First-principles data

compound	system	theory	remark	result
amorphous In-Zn-O with In:Zn = 1:3	O atom (bonded to 1 In and 2 Zn at 1.97 to 2.10 Å), sample 5, generated by quenching, no defect introduced	r2SCAN meta-GGA	such values missed their lab check; a learned potential made the glass; the sign means little, as η is near 1	NQCC C_Q for ¹⁷O -2.13 MHz; η$_Q$ 0.99
a-InGaZnO$_4$ obtained at a quenching rate of 270 K ps⁻¹	O atom (bonded to 1 In, 1 Ga and 2 Zn; 3.79 Å from the defect) at interstitial H (charge -1; as a hydroxyl; nearest metals In at 2.4 Å, In at 2.6 Å, Zn at 2.6 Å, Zn at 2.8 Å and Ga at 2.9 Å)	r2SCAN meta-GGA	such values missed their lab check; a learned potential made the glass; it may ionize in a larger cell; metals trap two of the electrons, and in HSE06 such forms are almost never as stable as charge +1; includes a lasting rearrangement of the glass	NQCC C_Q for ¹⁷O 3.35 MHz; η$_Q$ 0.32
amorphous 1:4:1 indium-gallium-zinc oxide	O atom (bonded to 3 Ga; 2.84 Å from the defect) at an O vacancy (charge +2; the missing O was bonded to 3 Ga; nearest metals Ga at 2.4 Å, Ga at 2.7 Å, Ga at 2.9 Å, Ga at 3.3 Å and Ga at 3.5 Å)	LAK on r2SCAN geometries	such values missed their lab check; a learned potential made the glass	NQCC C_Q for ¹⁷O 4.38 MHz
amorphous Ga-Zn-O with Ga:Zn = 2:1	O atom (bonded to 3 Ga at 1.84 to 1.98 Å), sample 3, generated by quenching, no defect introduced	r2SCAN meta-GGA	such values missed their lab check; a learned potential made the glass; the sign means little, as η is near 1	NQCC C_Q for ¹⁷O -4.12 MHz; η$_Q$ 0.96
amorphous In-Zn oxide (In:Zn = 2:1)	O atom (bonded to 3 In and 1 Zn at 1.96 to 2.30 Å), defect-free, quenched sample 5	r2SCAN meta-GGA	such values missed their lab check; a learned potential made the glass; the sign means little, as η is near 1	NQCC C_Q for ¹⁷O 1.73 MHz; η$_Q$ 0.91
amorphous 3:2:1 indium-gallium-zinc oxide	O atom (bonded to 2 In and 1 Ga; 3.59 Å from the defect) at an O vacancy (charge +2; the missing O was bonded to 1 In and 2 Ga; nearest metals Ga at 1.9 Å, Ga at 2.1 Å, In at 2.1 Å, In at 3.3 Å and Ga at 3.5 Å)	r2SCAN meta-GGA	such values missed their lab check; a learned potential made the glass; includes a lasting rearrangement of the glass; the sign means little, as η is near 1	NQCC C_Q for ¹⁷O 4.06 MHz; η$_Q$ 1
amorphous 4:1:1 indium-gallium-zinc oxide	O atom (neighbours Ga at 1.93 Å (which has 4 O), Ga at 2.08 Å (4 O), In at 2.13 Å (6 O), In at 2.21 Å (6 O); 2.58 Å from the defect) at interstitial H (charge -1; as H on metal; nearest metals Ga at 1.6 Å, In at 2.8 Å, In at 3.1 Å, In at 3.3 Å and Ga at 3.3 Å)	r2SCAN meta-GGA	such values missed their lab check; a learned potential made the glass; usually not the lowest form at this charge	NQCC C_Q for ¹⁷O 1.75 MHz; η$_Q$ 0.14
amorphous 5:1:6 indium-gallium-zinc oxide	O atom (bonded to 2 In and 2 Zn; 3.08 Å from the defect) at two interstitial H from a split H2 (charge 0; as one H on metal and a hydroxyl; the metals nearest to either H are Zn at 1.7 Å, Zn at 1.8 Å, In at 2.7 Å, Zn at 2.7 Å and Zn at 2.7 Å)	r2SCAN meta-GGA	such values missed their lab check; a learned potential made the glass	NQCC C_Q for ¹⁷O 3.94 MHz; η$_Q$ 0.33